Simulation summary

compound; system; functional; remark; initial-state contribution to the O 1s binding energy shift from the average over O atoms in the defect-free film [eV]; defect-induced initial-state shift in the O 1s binding energy of the same atom [eV]
a-GaZnO (Ga:Zn = 5:1); "O atom (bonded to 2 Ga and 1 Zn; 3.14 Å from the defect) at an O vacancy (charge +2; the missing O was bonded to 3 Ga; nearest metals Ga at 1.5 Å, Ga at 2.0 Å, Ga at 2.8 Å, Ga at 3.0 Å and Ga at 3.4 Å)"; DFT-r2SCAN; "not checked against measurements; a learned potential made the glass; without the cell's charged background, about 0.2 eV higher per unit of positive charge; with the core hole its sign may differ"; -0.69; -0.45